formula, system, functional, remark, result
"reaction IrH(PF3)2(a) → Ir(PF3)2(a) + H(a) on IrSi(011), Si termination, b < a < c axis convention", -, optB88-vdW//rev-vdW-DF2, this method puts whole depositions too far uphill, reaction energy with each species adsorbed separately -0.13 eV
V(O)(OH)2(OV(O)(OH)2) + H2O → 2 V(O)(OH)3 in water, "1 mol dm⁻³ in pure water, undissociated forms, no explicit solvent", ωB97M-V/SMD//B3LYP-D4, checked against only a few measurements, Gibbs free energy change for the reaction at 25 °C 3.1 kJ mol⁻¹; ΔE_rxn (electronic) 19.2 kJ mol⁻¹
adsorbate-free Cu(111), "surface Cu atom (bonded to 9 Cu, and to N of the adsorbate; 0.2 Å above the adsorbate-free surface's top heavy atom; one of 2 alike) beside the adsorbed product of the step SiMe3(NMe2) → SiMe3* + NMe2*, adsorbate coverage of 1.14 per nm²", RPBE ΔSCF on r2SCAN+rVV10 geometries, "its lab check passed, but had no case like this; the product may have lower forms", "Cu 2p3/2 binding energy (referenced to the Fermi level, calibrated to one measured line) 932.48 eV; Cu 2p3/2 CLS relative to the substrate component -0.33 eV"
"W(110), with half a layer of O in threefold hollows (2×1)", "etch step HF(g) → F (on 1 W) + H (on 1 O) (HF splitting its H-F bond, starting over W and O), 1.13 nm^2 surface supercell", RPBE//r2SCAN+rVV10, not checked against measurements, reactant adsorption energy before reaction (negative means binding) 0.06 eV; reaction energy relative to the separated reactants -0.28 eV
α-cristobalite SiO2(101) with 4.9 Q3 silanols (single Si-OH) per nm², "reaction Hf-O-H* + Hf(NMe2)4 → Hf-O-Hf(NMe2)3* + HNMe2 (next cycle's ligand exchange; following O-H* + HfCl4 → O-HfCl3* + HCl and then O-HfCl3* + H2O → O-HfCl2(OH)* + HCl and then O-HfCl2(OH)* + H2O → O-HfCl(OH)2* + HCl and then O-HfCl(OH)2* + H2O → O-Hf(OH)3* + HCl; the grafted Hf is bonded to one O and one OH of the surface), periodic surface cell, 1.63 nm²", transition-state theory on HSE06-D3(BJ)//r2SCAN+rVV10, r2SCAN+rVV10 missed its lab check on barriers; a lower path may exist; other bonds change too; the products lie above the transition state, log10 of the rate constant in s⁻¹ from the adsorbed state at 100 °C 11.3; log10 of the rate constant in s⁻¹ from the adsorbed state at 200 °C 11.8; log10 of the rate constant in s⁻¹ from the adsorbed state at 300 °C 12.1
gaseous MnCl3, name: manganese trichloride, r2SCAN-D4//ωB97X-D3(BJ), not checked against measurements, ionisation energy (vertical) 10.35 eV; adiabatic ionization energy (rearranged cation) 10.91 eV; vertical electron affinity 3.44 eV; adiabatic EA 4.05 eV; vertical photodetachment energy of the anion 4.63 eV
gaseous SiH3(OMe), name: methoxysilane, r2SCAN-D4//ωB97X-D3(BJ), not checked against measurements, ionisation energy (vertical) 10.26 eV; adiabatic IE 9.82 eV
an extra Ru atom in amorphous Ta50Si20N30, "relaxed from the largest voids, mean over sites", r2SCAN, a learned potential made the glass, "net Bader charge on Ru at the saddle point of the lowest-barrier jump -0.97 e; volume enclosed by the zero-flux surfaces around Ru at the lowest-barrier hop's saddle point 18.3 Å^3; on-site magnetic moment of ruthenium at the saddle point of the lowest-activation-energy hop 0.0 μ_B; NN distance of Ru (saddle point, lowest-barrier hop) 2.18 Å"